According to HISS, V_O near the HfO₂/Ge(001) interface (depth 4.6 Å in a-HfO₂ from interface 1, top Ge(001) face/HfO₂, site bound to 3 Hf) (remark: one site in one model; shallow levels aren't counted; includes a wider rearrangement of the stack; a lower structure may be missing) has a defect charge stable across the Ge bandgap of 2 e. According to HSE, a Ge dangling bond (backed by three O) with added F near the interface of GeO2 on Ge(111) (5.9 Å into the amorphous GeO2 from interface 2) (remark: one site in one model; shallow levels aren't counted; a lower structure may be missing) has a defect charge stable across the Ge bandgap of 0.00 e.